DFT results

Calculations on stannite Cu2CdSnTe4(001) covered by cubic ZnSe2(100) with r2SCAN+rVV10 with HSE06 band edges yield a valence offset (film less substrate) of -0.405 eV and a conduction offset (film less substrate) of 0.735 eV.
Calculations on CuAu(101) deposited on KBr(001) (rock salt type) with r2SCAN+rVV10 yield a spacing of 2.90 Å.
With r2SCAN+rVV10 with HSE06 band edges, we obtain for Pnnm CaCl2(100) on R3c LiNbO3(11-20) a valence offset (film less substrate) of 0.732 eV and a conduction offset (film less substrate) of 2.74 eV.
Calculations on rhombohedral NaInSe2(10-14) covered by half-Heusler LiZnP(110) with r2SCAN+rVV10 with HSE06 band edges yield a valence offset (film less substrate) of 1.17 eV and a conduction offset (film less substrate) of 1.24 eV.
Calculations on trigonal Er2O2Se(01-11) on a tetragonal CsN3(112) substrate with r2SCAN+rVV10 yield a work of separation of 0.503 J/m², a shortest distance across of 2.46 Å and an interface dipole of 2.04 eV.
With r2SCAN+rVV10, we obtain for orthorhombic PdSi(011) on a hexagonal InN(10-10) substrate (remark: this method failed a lab check: work of separation) a work of separation of 2.92 J/m².
Calculations on hcp Er(0001) on a bcc W(110) substrate with r2SCAN+rVV10 yield a work of separation of 3.73 J/m², a shortest distance across of 2.81 Å and a contact potential of -1.65 eV.
With a dielectric-dependent hybrid+SOC, we obtain for BaTiO3/BaTi0.75Zr0.25O3, strained to SmScO3 (001) a hole barrier from the first layer into the second of 0.430 eV, a calculated first layer's gap of 3.20 eV and a calculated second layer's gap of 3.46 eV.
With r2SCAN+rVV10 with HSE06 band edges, we obtain for an A15 Nb3Te(111) contact on monoclinic MgGeO3(11-1) (remark: this method failed a lab check: a barrier's change between two metals on one substrate) an electron barrier of 1.13 eV and a hole barrier of 3.45 eV.
Calculations on hexagonal SrCuAs(11-20) on a hexagonal BN(0001) substrate, coincidence cell 2 with r2SCAN+rVV10 yield a work of separation of 0.350 J/m², a shortest distance across of 3.19 Å and an interface dipole of 0.582 eV.
Calculations on 1L MoS2 supported on Rh(110) with r2SCAN+rVV10 with HSE06 band edges (remark: this method failed a lab check: a barrier's change between two contacts, against spectra) yield an electron barrier of 0.833 eV and a hole barrier of 1.24 eV.
Calculations on monoclinic NbSb2(001) on a tetragonal CdSnP2(110) substrate with r2SCAN+rVV10 (remark: this method failed a lab check: work of separation) yield a work of separation of 2.23 J/m².
Calculations on monoclinic ScNbO4(010) covered by rhombohedral Bi2Se3(0001) with r2SCAN+rVV10 with HSE06 band edges yield a valence offset (film less substrate) of 2.00 eV and a conduction offset (film less substrate) of -2.92 eV.
With r2SCAN+rVV10, we obtain for ZrTaC2 in R-3m a work of adhesion to Ni(111) by r2SCAN+rVV10 of 3.21 J/m², an energy of the interface with Ni(111) by r2SCAN+rVV10 of 1.24 J/m² and a wetting ratio with Ni(111) by r2SCAN+rVV10 of 0.65.
With r2SCAN+rVV10 with HSE06 band edges, we obtain for ferroelectric orthorhombic ZrO2(100) covered by orthorhombic GeAsSe(001), coincidence cell 2 a valence offset (film less substrate) of 1.71 eV and a conduction offset (film less substrate) of -1.52 eV.
With r2SCAN+rVV10 with HSE06 band edges, we obtain for monoclinic ZnWO4(110) covered by rhombohedral RbLuO2(10-14) a valence offset (film less substrate) of 1.70 eV and a conduction offset (film less substrate) of 2.52 eV.